Simulation summary

PBEsol gives ZrPtSi2 (Pmn21) (biaxial ε∥ = -1.5%, (001) plane) a largest Zr–ligand distance in the first coordination shell of 3.516 Å and a strain component in the direction normal to (001) of 1.584 %.
PBEsol predicts that Zr2Ta5C7 (C2/m) (+1.6% uniaxial strain along [001]) has a largest Zr–ligand distance in the first coordination shell of 2.310 Å and a mean transverse strain ε_trans of -0.308 %.
PBE+D3(BJ) gives ordered ZrSe1.5S0.5 (Cm) (biaxial ε∥ = +0.5%, (100) plane) a largest Zr–ligand distance in the first coordination shell of 2.701 Å and a strain component in the direction normal to (100) of -0.195 %.
PBEsol predicts that ZrTiSi2 (Pmn21) has a largest Zr–ligand distance in the first coordination shell of 2.920 Å.